| Crystal | Symmetry | Case | measured | Method | Remark | Surface energy σ [J/m^2] |
|---|---|---|---|---|---|---|
| CaZn2P2 | P-3m1 | (11-20) surface, 4.0 Å film | - | WC | doubtful: it includes the strain energy of another functional's geometry | 0.80 |
| Al$_2$In$_2$AuCo | R-3m | (11-20) surface, 8.4 Å thick film | - | PBEsol | doubtful: it includes the strain energy of another functional's geometry | 1.16 |
| Ag | R-3m | (0001) surface, 4.9 Å thick film | Ag (Fm-3m): mean surface energy 1.14 J/m² (crystal-vapor) | PET-OMat-S (machine-learned potential) | - | 0.70 |
| TiHfN | Cmmm | (100) surface, 10.4 Å thick film | - | PET-OMat-S (machine-learned potential) | - | 1.92 |
| Fe2PtPd | Pmmm | (110) surface, 6.5 Å film | - | PBEsol | - | 2.04 |
| SnSiO$_4$ | I4$_1$/amd | (110) surface, 4.6 Å thick film | - | MACE-MPA-0 (machine-learned potential) | - | 0.92 |
| B2 NiMn | Pm-3m | (110) surface, 6.2 Å film | - | vdW-DF-cx | - | 2.51 |
| AlGaNP | R3m | (11-20) surface, 8.7 Å thick film | - | r2SCAN | doubtful: it includes the strain energy of another functional's geometry | 0.44 |
| TaZrC$_2$ | P4/mmm | (110) surface, 9.2 Å thick film | - | PBE | - | 1.41 |
| thortveitite-type In$_2$Ge$_2$O$_7$ | - | (110) surface, 10.6 Å thick film | - | PET-OMAD-S (machine-learned potential) | - | 0.94 |
| ScLa$_3$Ge$_3$ | P-6m2 | (11-20) surface, 9.4 Å thick film | - | vdW-DF2 | doubtful: it includes the strain energy of another functional's geometry | 1.00 |
| MnFeNi2 | I-4m2 | (100) surface, 7.0 Å film | - | MACE-MPA-0 (machine-learned potential) | not the ground state | 2.35 |
| Al$_3$Ga$_2$P$_2$As$_3$ | Imm2 | (100) surface, 8.0 Å thick film | - | PBE+D3(BJ) | doubtful: it includes the strain energy of another functional's geometry | 0.96 |
| Heusler SnFe$_2$Ti | Fm-3m | (110) surface, 8.4 Å thick film | - | r2SCAN | doubtful: it includes the strain energy of another functional's geometry | 1.73 |
| Li$_4$SiGeO$_6$ | Cm | (010) surface, 14.2 Å thick film | - | PBEsol | - | 0.60 |
| RbCsCl$_2$ | P4/mmm | (110) surface, 10.1 Å thick film | - | PBE+D3(BJ) | doubtful: it includes the strain energy of another functional's geometry | 0.16 |
| PbSb2O6-type SrSb$_2$O$_6$ | - | (10-11) surface, 3.5 Å thick film | - | LDA | doubtful: it includes the strain energy of another functional's geometry | 1.14 |
| PdNi | P-6m2 | (11-20) surface, 6.8 Å film | - | PET-OMat-S (machine-learned potential) | - | 1.63 |
| Ni3Fe | Pmmn | (100) surface, 4.0 Å film | - | MACE-MPA-0 (machine-learned potential) | - | 1.83 |
| HgCdTe$_2$ | P3m1 | (11-20) surface, 9.2 Å thick film | - | PBE+D3 | - | 0.25 |
| Fe2GaN3 | Imm2 | (010) surface, 9.4 Å film | - | PET-OMat-S (machine-learned potential) | - | 1.52 |
| zinc-blende AlAs | - | (110) surface, 18.2 Å thick film | - | PET-OMat-S (machine-learned potential) | - | 0.71 |
| SnGe | P63/mmc | (11-20) surface, 4.1 Å film | - | LDA | doubtful: it includes the strain energy of another functional's geometry | 0.63 |
| CuO | P4$_2$/mmc | (101) surface, 10.1 Å thick film | - | PET-MAD-S 1.6 (machine-learned potential) | - | 0.81 |
| Ta$_2$HfC$_3$ | I4/mmm | (001) surface, 20.2 Å thick film | - | r2SCAN | - | 1.73 |
| TiHf$_4$N$_5$ | I4/mmm | (110) surface, 6.7 Å thick film | - | PBEsol | - | 1.62 |
| Cr$_2$CN | P-3m1 | (0001) surface, 8.1 Å thick film | - | MACE-MPA-0 (machine-learned potential) | - | 1.28 |
| W$_4$Ti | C2/m | (100) surface, 19.4 Å thick film | - | WC | doubtful: it includes the strain energy of another functional's geometry | 3.67 |
| ScMgSe$_2$I | I-4m2 | (100) surface, 6.4 Å thick film | - | rev-vdW-DF2 | doubtful: it includes the strain energy of another functional's geometry | 0.44 |
| hcp Ni | - | (0001) surface, 6.0 Å thick film | Ni (Fm-3m): mean surface energy 2.28 J/m² | r2SCAN | doubtful: it includes the strain energy of another functional's geometry | 2.03 |
| AuNi$_2$Ir | Pmmm | (110) surface, 8.7 Å thick film | - | PBEsol | doubtful: it includes the strain energy of another functional's geometry | 1.94 |
| AlBNSb | P3m1 | (11-20) surface, 6.8 Å thick film | - | r2SCAN+rVV10 | doubtful: it includes the strain energy of another functional's geometry | 0.42 |